Simulation summary

crystal & system & functional & remark & result \\
\hline
clean Cu(111) & reaction Ru(chd)(CO)3 → RuC8H7O2* + H* + CO* (in which further bonds part too; Ru(chd)(CO)3 = tricarbonyl(1,3-cyclohexadiene)ruthenium), supercell area 0.88 nm², p_gas = 10 Pa & transition-state theory on r2SCAN+rVV10 & this method missed its lab check on sticking probabilities; a lower, reacted state exists & log10 of the prefactor of the reaction from the adsorbed state in s⁻¹ (250 °C) 12.8; log10 of the rate constant of the reaction from the adsorbed state in s⁻¹ (250 °C) 3.4 \\
Si-H-terminated α-cristobalite SiO₂(101) (4.9 groups/nm²) & reaction Si-H* + Hf(MeCp)2Me(OMe) → Si-OMe* + HfH(MeCp)2Me (Hf(MeCp)2Me(OMe) = methoxo(methyl)bis(methylcyclopentadienyl)hafnium), supercell area 1.63 nm², p_gas = 10 Pa & transition-state theory on HSE06-D3(BJ)//r2SCAN+rVV10 & r2SCAN+rVV10 missed its lab check on sticking probabilities; a lower path may exist & log10 of the net rate per site in s⁻¹, ignoring competing reactions (150 °C) -9.7; log10 of the net rate per site in s⁻¹, ignoring competing reactions (250 °C) -8.7; log10 of the net rate per site in s⁻¹, ignoring competing reactions (350 °C) -8.0; log10 of the net rate per site in s⁻¹, ignoring competing reactions (450 °C) -7.4 \\
amorphous HfO₂ with 6.7 OH/nm² & reaction [C3H3N2]H* + Hf(NMe2)4 → [C3H3N2]Hf(NMe2)3* + HNMe2 (Hf(NMe2)4 = tetrakis(dimethylamido)hafnium) at a full inhibitor layer of imidazole (bound by imidazole + OH* → C3H3N2* + H2O; 3.3 per nm²), less one molecule per cell,, supercell area 1.19 nm², p_gas = 10 Pa & transition-state theory on optB88-vdW//r2SCAN+rVV10 & not checked against measurements; an unconfirmed saddle; one patch of a glass that a learned potential made; other bonds change too; with estimated vibrations & log10 of the net rate per site in s⁻¹, ignoring competing reactions (150 °C) 4.1; log10 of the net rate per site in s⁻¹, ignoring competing reactions (250 °C) 4.1; log10 of the net rate per site in s⁻¹, ignoring competing reactions (350 °C) 4.0 \\
clean Ru(0001) & reaction Hf(MeCp)2Me2 → Hf(MeCp)Me2* + MeCp* (Hf(MeCp)2Me2 = dimethylbis(methylcyclopentadienyl)hafnium) at a full inhibitor layer of aniline (bound by aniline → C6H6N* + ½ H2; 1.9 per nm²), supercell area 1.57 nm², p_gas = 10 Pa & transition-state theory on optB88-vdW//r2SCAN+rVV10 & not checked against measurements; from a constrained structure, not a true saddle; other bonds change too; with estimated vibrations & log10 of the rate constant of the reaction from the adsorbed state in s⁻¹ (250 °C) -1.0 \\
TiN (100), bare & reaction Mo(CO)6 → Mo(CO)5* + CO* at a full inhibitor layer of benzenethiol (bound by PhSH → C6H5S* + ½ H2; 2.8 per nm²), A = 1.78 nm² per cell & rev-vdW-DF2//r2SCAN+rVV10 & not checked against measurements; from a constrained structure, not a true saddle; its electronic state is in doubt; the inhibitors move aside, over an unknown barrier & activation barrier (from the adsorbed state) 1.50 eV \\
clean W(110) & H2O adsorbed on a full inhibitor layer of trimethylamine (bound by NMe3 → C3H8N* + ½ H2; 3.4 per nm²), A = 1.48 nm² per cell & RPBE//r2SCAN+rVV10 & r2SCAN+rVV10 missed its lab check on layers' densities and losses & molecular adsorption energy (negative if bound) 0.17 eV \\
Mo(110), with half a layer of O in threefold hollows (2×1) & reaction MoO2Cl2 → MoOCl2* + O* at a full inhibitor layer of butanethiol (bound by BuSH → C4H9S* + ½ H2; 5.0 per nm²), less one molecule per cell,, 1.82 nm² cell & optB88-vdW//r2SCAN+rVV10 & not checked against measurements; from a constrained structure, not a true saddle; the inhibitors move aside, over an unknown barrier; the reference layer relaxed to a lower form; the top may be a constrained point on the way into the layer & transition-state energy (relative to the separated reactants) 0.04 eV; shift of the transition-state energy by the inhibitor (inhibited less uninhibited surface, each at its best site) 1.92 eV \\